L12 HfIr3, +2.25% [001]/[110] shear strain by DFT-PBEsol => lowest optical-branch frequency at the BZ center (negative for an imaginary mode) 127.3 cm^-1
Ti2NbC2 [C2/c] by DFT-PBEsol => lowest optical-branch frequency at the BZ center (negative for an imaginary mode) 173.3 cm^-1, electron-phonon coupling strength λ 0.380, electron mean free path at 300 K 5.947 nm
Sn2SiS2Se4 [P3m1], pressure: 2 GPa by HSE06+D3 => lowest optical-branch frequency at the BZ center (negative for an imaginary mode) 20.69 cm^-1
V2In [I4/mmm], (001) biaxial strain, ε∥ = -3%, ε⊥ = 0 by DFT-r2SCAN => lowest optical-branch frequency at the BZ center (negative for an imaginary mode) 179.8 cm^-1
Li2InGaTe4 [I-4] by DFT-r2SCAN => lowest optical-branch frequency at the BZ center (negative for an imaginary mode) 48.12 cm^-1, one-third of the trace of the high-frequency dielectric tensor 6.506, zero-frequency electronic refractive index (directional average) 2.551, refractive index difference ne − no 0.102
LiTlZrF6 [P312], +3% biaxial strain in the (0001) plane by DFT-r2SCAN => lowest optical-branch frequency at the BZ center (negative for an imaginary mode) 47.93 cm^-1, one-third of the trace of the high-frequency dielectric tensor 2.271, zero-frequency electronic refractive index (directional average) 1.507, refractive index difference ne − no 0.014
TiRuNiAl [F-43m] by DFT-r2SCAN => lowest optical-branch frequency at the BZ center (negative for an imaginary mode) 200.5 cm^-1
CoCu5 [P4/mmm] by DFT-HSE06 (remark: doubtful: the run may have ended in a false, metastable or unconverged electronic or spin state) => lowest optical-branch frequency at the BZ center (negative for an imaginary mode) -134.2 cm^-1
LiTaOsSn [F-43m] by PET-OMat-S (machine-learned potential) => lowest optical-branch frequency at the BZ center (negative for an imaginary mode) 148.2 cm^-1, average lattice thermal conductivity at 300 K 18.09 W/m·K, mean phonon thermal conductivity κph at 300 K, excluding phonon-isotope scattering 18.85 W/m·K
Ge5HfN8 [R-3m] by DFT-r2SCAN => lowest optical-branch frequency at the BZ center (negative for an imaginary mode) 84.67 cm^-1, average lattice thermal conductivity at 300 K 11.26 W/m·K, 300 K lattice thermal conductivity (LTC) transverse to the c axis 10.63 W/m·K, mean phonon thermal conductivity κph at 300 K, excluding phonon-isotope scattering 11.51 W/m·K
TaTi3Sb2P2 [P3m1], constrained to the ZrTi3Sb2P2 lattice by DFT-r2SCAN => lowest optical-branch frequency at the BZ center (negative for an imaginary mode) 85.20 cm^-1
HgO (mercuric oxide) [R3m] by PET-OMAD-S (machine-learned potential) => lowest optical-branch frequency at the BZ center (negative for an imaginary mode) 23.13 cm^-1
ScPb2TaO6 [Amm2] by DFT-r2SCAN => lowest optical-branch frequency at the BZ center (negative for an imaginary mode) 45.83 cm^-1, average lattice thermal conductivity at 300 K 2.094 W/m·K, mean phonon thermal conductivity κph at 300 K, excluding phonon-isotope scattering 2.095 W/m·K
Ge3Pb3C2 [Cm] by PET-OMat-S (machine-learned potential) => lowest optical-branch frequency at the BZ center (negative for an imaginary mode) 44.14 cm^-1
CaSc2SnO6 [R3] by SevenNet-0 (machine-learned potential) => lowest optical-branch frequency at the BZ center (negative for an imaginary mode) 158.8 cm^-1
PdNiSi2 [Cm] by MACE-MPA-0 (machine-learned potential) => lowest optical-branch frequency at the BZ center (negative for an imaginary mode) 118.2 cm^-1
SrPdBr6 [R-3] by DFT-r2SCAN => lowest optical-branch frequency at the BZ center (negative for an imaginary mode) 52.66 cm^-1
Mg3SnO [Pm-3m] by DFT-PBEsol => lowest optical-branch frequency at the BZ center (negative for an imaginary mode) 157.2 cm^-1
MgGe2Zn2O5 [R3m] by DFT-PBEsol => lowest optical-branch frequency at the BZ center (negative for an imaginary mode) -61.03 cm^-1
Ru3Al2Sn [P-3m1], constrained to the Fe3Al2Sn lattice by DFT-PBEsol => lowest optical-branch frequency at the BZ center (negative for an imaginary mode) 184.1 cm^-1
RuGe2 [Pnnm], on the lattice of PtGe2 by DFT-HSE06 => lowest optical-branch frequency at the BZ center (negative for an imaginary mode) 57.98 cm^-1
YAlN2 [P3m1], -0.5% equibiaxial strain in (10-10) by DFT-PBEsol => lowest optical-branch frequency at the BZ center (negative for an imaginary mode) 170.4 cm^-1, average lattice thermal conductivity at 300 K 22.70 W/m·K, 300 K lattice thermal conductivity (LTC) transverse to the c axis 24.44 W/m·K, c-axis κ_lat at 300 K 19.22 W/m·K, mean phonon thermal conductivity κph at 300 K, excluding phonon-isotope scattering 22.71 W/m·K
ZrMoN [P4/nmm] by DFT-r2SCAN => lowest optical-branch frequency at the BZ center (negative for an imaginary mode) 137.6 cm^-1
BaZrO3 [I4/mcm], -3% biaxial strain in the (001) plane by DFT-PBEsol => lowest optical-branch frequency at the BZ center (negative for an imaginary mode) 112.7 cm^-1, one-third of the trace of the high-frequency dielectric tensor 4.978, zero-frequency electronic refractive index (directional average) 2.231, refractive index difference ne − no 0.012 [experimental value: unstrained BaZrO3 (Pm-3m): electronic permittivity 4]
CsK2I3 [P-3m1] by DFT-r2SCAN => lowest optical-branch frequency at the BZ center (negative for an imaginary mode) 38.41 cm^-1, one-third of the trace of the high-frequency dielectric tensor 2.709, zero-frequency electronic refractive index (directional average) 1.646, refractive index difference ne − no 0.008
Sr2Mg2SiGe [P4mm], uniaxial strain ε = -1.5% along [110] by DFT-PBEsol => lowest optical-branch frequency at the BZ center (negative for an imaginary mode) 94.69 cm^-1
Y2Ag2Ga [Cmmm] by DFT-HSE06 => lowest optical-branch frequency at the BZ center (negative for an imaginary mode) 59.65 cm^-1
Mg3Cu2In [P4/mmm] by DFT-HSE06 (remark: doubtful: this method may have relaxed the cell to another structure than the given one) => lowest optical-branch frequency at the BZ center (negative for an imaginary mode) 66.49 cm^-1
Mg2HgI6 [C2/m] by r²SCAN+rVV10 => lowest optical-branch frequency at the BZ center (negative for an imaginary mode) 27.33 cm^-1
NiAu3 [P4/mmm], -3% biaxial strain in the (001) plane by DFT-r2SCAN => lowest optical-branch frequency at the BZ center (negative for an imaginary mode) 55.88 cm^-1
CdIn2GeSbAs3 [Cm], -0.75% uniaxial strain along [010] by SevenNet-l3i5 (machine-learned potential) => lowest optical-branch frequency at the BZ center (negative for an imaginary mode) 46.90 cm^-1
Al3PAsSb [C222_1], pressure: 3 GPa by DFT-r2SCAN => lowest optical-branch frequency at the BZ center (negative for an imaginary mode) 78.09 cm^-1, average lattice thermal conductivity at 300 K 35.46 W/m·K, mean phonon thermal conductivity κph at 300 K, excluding phonon-isotope scattering 35.98 W/m·K